Calculated properties

With ωB97X-D3(BJ), we obtain for the reactant complex of the gas-phase reaction HfI4 + SiH3NHSiH3 → Hf(N(SiH3)2)I3 + HI (singlet; second reactant: a molecular model of an imide bridge; surface modeled: silicon nitride) a Hf-I distance (bond that the reaction breaks) of 2.75 Å, a Hf-I Mayer bond order (bond that the reaction breaks) of 1.05, a H-N distance (bond that the reaction breaks) of 1.02 Å, a H-N Mayer bond order (bond that the reaction breaks) of 0.88, a Hf-N distance (bond that the reaction forms) of 2.35 Å and a Hf-N Mayer bond order (bond that the reaction forms) of 0.40.
With ωB97X-D3(BJ), we obtain for the gas-phase ligand-exchange reaction HfI4 + Si2H6 → HfHI3 + SiH3SiH2I a Hf-I distance (reacting bond in the first reactant) of 2.64 Å, a Hf-I Mayer bond order (reacting bond in the first reactant) of 1.26, a Hirshfeld charge on the Hf in the first reactant of 0.39 e, a Si-H distance (reacting bond in the second reactant) of 1.49 Å, a Si-H Mayer bond order (reacting bond in the second reactant) of 0.95 and a Hirshfeld charge on the Si at the reaction site in the second reactant of 0.2 e.
With ωB97X-D3(BJ), we obtain for the gas-phase reaction HfI4 + SiH(NH2)3 → HfHI3 + SiI(NH2)3 (second reactant: a molecular model of a hydride on nitride; surface modeled: silicon nitride) a Hf-I distance (reacting bond in the first reactant) of 2.64 Å, a Hf-I Mayer bond order (reacting bond in the first reactant) of 1.26, a Hirshfeld charge on the Hf in the first reactant of 0.39 e, a Si-H distance (reacting bond in the second reactant) of 1.49 Å, a Si-H Mayer bond order (reacting bond in the second reactant) of 0.95 and a Hirshfeld charge on the Si in the second reactant of 0.42 e.
Calculations on the pre-reaction complex of the gas-phase reaction HfI4 + HOSiH2OSiH2OH → Hf(OSiH2OSiH2OH)I3 + HI (singlet; second reactant: a molecular model of a pair of neighbouring silanols; surface modeled: silica) with ωB97X-D3(BJ) yield a Hf-I distance (bond that the reaction breaks) of 2.80 Å, a Hf-I Mayer bond order (bond that the reaction breaks) of 0.91, a H-O distance (bond that the reaction breaks) of 0.97 Å, a H-O Mayer bond order (bond that the reaction breaks) of 0.88, a Hf-O distance (bond that the reaction forms) of 2.32 Å and a Hf-O Mayer bond order (bond that the reaction forms) of 0.36.
With ωB97X-D3(BJ), we obtain for the first-order saddle point on the gas-phase protolysis pathway from HfI4 + N2H4 to Hf(NH2NH)I3 + HI (reaction path with 2S+1 = 1) a Hf-I distance (breaking bond) of 4.54 Å, a Hf-I Mayer bond order (breaking bond) of 0.04, a H-N distance (breaking bond) of 1.47 Å, a H-N Mayer bond order (breaking bond) of 0.25, a Hf-N distance (forming bond) of 2.09 Å and a Hf-N Mayer bond order (forming bond) of 1.26.
With ωB97X-D3(BJ), we obtain for the gas-phase reaction HfI4 + Si(OH)3(Si(OH)3) → Hf(Si(OH)3)I3 + SiI(OH)3 (second reactant: a molecular model of an oxygen vacancy, which is an Si-Si bond; surface modeled: silica) a Hf-I distance (reacting bond in the first reactant) of 2.64 Å, a Hf-I Mayer bond order (reacting bond in the first reactant) of 1.26, a Hirshfeld charge on the Hf in the first reactant of 0.39 e, a Si-Si distance (reacting bond in the second reactant) of 2.32 Å, a Si-Si Mayer bond order (reacting bond in the second reactant) of 0.88 and a Hirshfeld charge on the Si at the reaction site in the second reactant of 0.42 e.
Calculations on the pre-reaction complex of the gas-phase reaction HfI4 + SiH(NH2)3 → HfHI3 + SiI(NH2)3 (singlet; second reactant: a molecular model of a hydride on nitride; surface modeled: silicon nitride) with ωB97X-D3(BJ) yield a Hf-I distance (bond that the reaction breaks) of 2.75 Å, a Hf-I Mayer bond order (bond that the reaction breaks) of 1.01, a Si-H distance (bond that the reaction breaks) of 1.52 Å, a Si-H Mayer bond order (bond that the reaction breaks) of 0.75, a Hf-H distance (bond that the reaction forms) of 2.25 Å and a Hf-H Mayer bond order (bond that the reaction forms) of 0.22.
Calculations on the pre-reaction complex of the gas-phase reaction HfI4 + Si(CH3)(OSiH3)3 → Hf(CH3)I3 + SiI(OSiH3)3 (singlet; second reactant: a molecular model of a methyl; surface modeled: a low-k organosilicate) with ωB97X-D3(BJ) yield a Hf-I distance (bond that the reaction breaks) of 2.73 Å, a Hf-I Mayer bond order (bond that the reaction breaks) of 1.12, a Si-C distance (bond that the reaction breaks) of 1.85 Å, a Si-C Mayer bond order (bond that the reaction breaks) of 1.14, a Hf-C distance (bond that the reaction forms) of 3.15 Å and a Hf-C Mayer bond order (bond that the reaction forms) of 0.15.
Calculations on the gas-phase reaction HfI4 + SiF(OSiH3)3 → HfFI3 + SiI(OSiH3)3 (second reactant: a molecular model of a fluoride; surface modeled: silica) with ωB97X-D3(BJ) yield a Hf-I distance (reacting bond in the first reactant) of 2.64 Å, a Hf-I Mayer bond order (reacting bond in the first reactant) of 1.26, a Hirshfeld charge on the Hf in the first reactant of 0.39 e, a Si-F distance (reacting bond in the second reactant) of 1.58 Å, a Si-F Mayer bond order (reacting bond in the second reactant) of 1.22 and a Hirshfeld charge on the Si at the reaction site in the second reactant of 0.63 e.
Calculations on the gas-phase ligand-exchange reaction HfI4 + SiH2Cl2 → HfClI3 + SiH2ClI with ωB97X-D3(BJ) yield a Hf-I distance (reacting bond in the first reactant) of 2.64 Å, a Hf-I Mayer bond order (reacting bond in the first reactant) of 1.26, a Hirshfeld charge on the Hf in the first reactant of 0.39 e, a Si-Cl distance (reacting bond in the second reactant) of 2.04 Å, a Si-Cl Mayer bond order (reacting bond in the second reactant) of 1.18 and a Hirshfeld charge on the Si in the second reactant of 0.35 e.
Calculations on the reactant complex (RC) for HfI4 + SiH3OSiOSiH3 → Hf(SiI(OSiH3)2)I3 (gas phase) (singlet; second reactant: a molecular model of a twofold Si, which is a silylene; surface modeled: silica) with ωB97X-D3(BJ) yield a Hf-I distance (bond that the reaction breaks) of 2.80 Å, a Hf-I Mayer bond order (bond that the reaction breaks) of 0.80, a Hf-Si distance (bond that the reaction forms) of 2.67 Å, a Hf-Si Mayer bond order (bond that the reaction forms) of 0.74, a Si-I distance (bond that the reaction forms) of 2.78 Å and a Si-I Mayer bond order (bond that the reaction forms) of 0.48.
Calculations on the gas-phase ligand exchange HfI4 + SiH3N(CH3)2 → Hf(N(CH3)2)I3 + SiH3I with ωB97X-D3(BJ) yield a Hf-I distance (reacting bond in the first reactant) of 2.64 Å, a Hf-I Mayer bond order (reacting bond in the first reactant) of 1.26, a Hirshfeld charge on the Hf in the first reactant of 0.39 e, a Si-N distance (reacting bond in the second reactant) of 1.72 Å, a Si-N Mayer bond order (reacting bond in the second reactant) of 1.11 and a Hirshfeld charge on the Si in the second reactant of 0.34 e.
With ωB97X-D3(BJ), we obtain for gaseous HfI (name: hafnium monoiodide) a Hf-I distance of 2.644 Å.
Calculations on the reactant complex of the gas-phase reaction HfI4 + SiH(OSiH3)3 → HfHI3 + SiI(OSiH3)3 (singlet; second reactant: a molecular model of a hydride; surface modeled: silica) with ωB97X-D3(BJ) yield a Hf-I distance (bond that the reaction breaks) of 2.70 Å, a Hf-I Mayer bond order (bond that the reaction breaks) of 1.10, a Si-H distance (bond that the reaction breaks) of 1.46 Å, a Si-H Mayer bond order (bond that the reaction breaks) of 0.95, a Hf-H distance (bond that the reaction forms) of 3.13 Å and a Hf-H Mayer bond order (bond that the reaction forms) of 0.04.
Calculations on the transition state (TS) of HfI4(g) + cyclo[OSiH2OSiH2](g) → Hf(OSiH2OSiH2I)I3(g) (singlet path; second reactant: a molecular model of a siloxane ring of two Si; surface modeled: silica) with ωB97X-D3(BJ) yield a Hf-I distance (breaking bond) of 2.88 Å, a Hf-I Mayer bond order (breaking bond) of 0.59, a Si-O distance (breaking bond) of 2.00 Å, a Si-O Mayer bond order (breaking bond) of 0.48, a Hf-O distance (forming bond) of 2.04 Å and a Hf-O Mayer bond order (forming bond) of 0.67.
Calculations on the gas-phase reaction HfI4 + HOSiH2OSiH2OH → Hf(OSiH2OSiH2OH)I3 + HI (second reactant: a molecular model of a pair of neighbouring silanols; surface modeled: silica) with ωB97X-D3(BJ) yield a Hf-I distance (reacting bond in the first reactant) of 2.64 Å, a Hf-I Mayer bond order (reacting bond in the first reactant) of 1.26, a Hirshfeld charge on the Hf in the first reactant of 0.39 e, a H-O distance (shorter reacting bond in the second reactant) of 0.96 Å, a H-O Mayer bond order (shorter reacting bond in the second reactant) of 0.94 and a H-O distance (longer reacting bond in the second reactant) of 0.97 Å.